When the In₆AsSb₅(110) surface (Amm2) (8.4 Å thick film) is calculated with DFT (r2SCAN), the density of states within about 0.2 eV of the Fermi level is 0.315 states/eV per atom.

We ran TASK on a neutral arsenic monovacancy (V_{As}) (site 2 of 2) in Ga₆P₃As₂Sb (Pm) (calculated in a cell of 24 atoms) (remark: doubtful) and found that its net spin moment of the cell is 0.333 μB and its largest spin moment on one atom is 0.051 μB.

We ran DFT (r2SCAN) on the GaAlBAs₃(100) surface (Imm2) (7.5 Å thick film) and found that its surface energy is 0.8 J/m².

We ran hybrid DFT (HSE06) on Ti₅Ru₄Zn (P4/mmm) and found that its calculated band gap is 0.0 eV.

When a (101)-oriented film of Ta₃B₂ (approx. thickness 9 Å, Nb instead of the outermost Ta) is calculated with hybrid DFT (HSE06), the calculated band gap is 0.0 eV.

When a tantalum substitutional on niobium (Ta_{Nb}) in Nb₂C (diniobium carbide) (Pbcn) (1/16 substitution) is calculated with DFT (r2SCAN), the lattice constant a is 4.956 Å, the lattice constant b is 6.259 Å, the lattice constant c is 5.425 Å, the mean distance from the doped site to its 3 nearest neighbours is 2.187 Å and the change in volume per atom is -0.114 %.

When a fluorine substitutional on nitrogen (F_{N}) in ZrWN (P4/nmm) (1/8 substitution) is calculated with DFT (r2SCAN), the lattice constant a is 3.013 Å, the lattice constant c is 9.678 Å, the mean distance from the doped site to its 6 nearest neighbours is 2.429 Å and the change in volume per atom is 1.125 %.

When Co₆NiPd (Pmm2) is calculated with hybrid DFT (HSE06) (remark: doubtful: the cells may be in different spin or electronic states, so their differences needn't come from the stated change), the net moment is 1.5 μB per atom.

When the Au₃In₅Sb(010) surface (Imm2) (7.0 Å thick film) is calculated with hybrid DFT (HSE06), the calculated band gap is 0.0 eV.

When a neutral H interstitial in RbLi2InCl6 (R-3) (30-atom cell, from the pure elements) is calculated with hybrid DFT (HSE06), the defect formation energy is 1.9 eV.

We ran B3LYP on ordered Ba₀.₅Ca₀.₅Te (R3̄m) and found that its calculated band gap is 2.7 eV.

We ran TM on the Rb₃LaCl₆(010) surface (C2/m) (12.0 Å thick film) (remark: doubtful: it includes the strain energy of another functional's geometry) and found that its surface energy is 0.2 J/m².

We ran DFT (r2SCAN) on a neutral tellurium monovacancy (v_{Te}) (next to 1 Cr, 1 Sn and 2 V) in V₃CrSnTe₈ (R3m) (calculated in a cell of 26 atoms) and found that its mean outward shift of the defect site's first shell of neighbours is -0.042 Å and its largest shift of a host atom is 0.499 Å.

We ran DFT (LDA) on Mo₃VS₇Te (Pm) and found that its density of states within about 0.4 eV of the Fermi level is 0.382 states/eV per atom.

When a neutral indium-on-gallium antisite defect (In_{Ga}) (site 1 of 2) in InGa₆AlN₈ (P4̄m2) (calculated in a cell of 32 atoms) is calculated with DFT (r2SCAN), the mean outward shift of the defect site's first shell of neighbours is 0.155 Å and the largest shift of a host atom is 0.157 Å.

We ran r²SCAN+rVV10 on FeNi₅P (P4/mmm) and found that its density of states within about 0.4 eV of the Fermi level is 0.476 states/eV per atom, its spin polarisation near the Fermi level is -28.26 % and its largest spin moment on one atom is 3.410 μB.

When a two-dimensional structure of Mo₄ReS₉Te (Cm) (2-layer) is calculated with r²SCAN+D3(BJ), the calculated band gap is 0.0 eV.

When the RbCdIrCl₆(112̄0) surface (P312) (6.5 Å thick film) is calculated with hybrid DFT (HSE06), the surface energy is 0.3 J/m².

We ran DFT (r2SCAN) on the (010) surface of ScVO₄ (scandium vanadate) (P2/c) (10.4 Å thick film) and found that its surface energy is 0.3 J/m².

We ran DFT (r2SCAN) on a neutral aluminum monovacancy (V_{Al}) in Zr₂AlC (R3̄m) (calculated in a cell of 28 atoms) and found that its mean outward shift of the defect site's first shell of neighbours is 0.062 Å and its largest shift of a host atom is 0.127 Å.

We ran r²SCANh on a molybdenum substitutional on niobium (Mo_{Nb}) in Ca₂LaNbO₆ (Pc) (1/4 substitution) and found that its calculated widest gap near the Fermi level is 2.301 eV, its calculated gap between filled and empty levels is 1.541 eV, its net spin moment of the cell is 1 μB and its largest spin moment on one atom is 0.590 μB.

We ran DFT (r2SCAN) on tetragonal dichromium boride and found that its energy of formation is -0.2 eV per atom.

We ran hybrid DFT (HSE06) on a neutral molybdenum monovacancy (V_{Mo}) in WMoGe₂Si₂ (P4/mmm) (calculated in a cell of 24 atoms) and found that its density of states within about 0.4 eV of the Fermi level is 0.134 states/eV per atom.

When Sb substituting for Te (site 3 of 3) in ZrMoSeTe3 (P3m1) (1 in 12) is calculated with hybrid DFT (HSE06), the density of states within about 0.4 eV of the Fermi level is 0.287 states/eV per atom.

When Pt substituting for Ni in ZrNiB4 (Cmmm) (1 in 4) is calculated with DFT (r2SCAN), the density of states within about 0.4 eV of the Fermi level is 0.283 states/eV per atom.

When an indium substitutional on zirconium (In_{Zr}) in Ruddlesden-Popper Ba₂ZrO₄ (1/5 substitution) is calculated with DFT (r2SCAN), the substitution energy is 7.7 eV.

We ran DD-RSH-CAM on Se substituting for O in Ca4NiO6 (R-3c) (1 in 24) and found that its calculated widest gap near the Fermi level is 2.543 eV, its calculated gap between filled and empty levels is 2.543 eV, its net spin moment of the cell is 2 μB and its largest spin moment on one atom is 1.345 μB.

We ran SevenNet-0 (machine-learned potential) on VMoIr10 (Imm2) and found that its energy of formation is -0.3 eV per atom.

We ran DFT-PBEsol on a manganese substitutional on chromium (Mn_{Cr}) in LaCr₂Si₂C (P4/mmm) (1/8 substitution) (remark: doubtful) and found that its density of states within about 0.4 eV of the Fermi level is 0.699 states/eV per atom, its spin polarisation near the Fermi level is -2.27 %, its net spin moment of the cell is 0.637 μB and its largest spin moment on one atom is 1.011 μB.

We ran hybrid DFT (HSE06) on the BaCo₂Ge₂(100) surface (I4/mmm) (5.9 Å thick film) (remark: doubtful: it includes the strain energy of another functional's geometry) and found that its surface energy is 1.2 J/m².

We ran r²SCAN+D4 on InGa3N2Sb2 (R3m) and found that its density of states within about 0.2 eV of the Fermi level is 0.192 states/eV per atom.

When the UAsS(100) surface (P4/nmm) (9.5 Å thick film) is calculated with hybrid DFT (HSE06), the density of states within about 0.2 eV of the Fermi level is 0.098 states/eV per atom, the spin polarisation near the Fermi level is 56.70 % and the largest spin moment on one atom is 2.390 μB.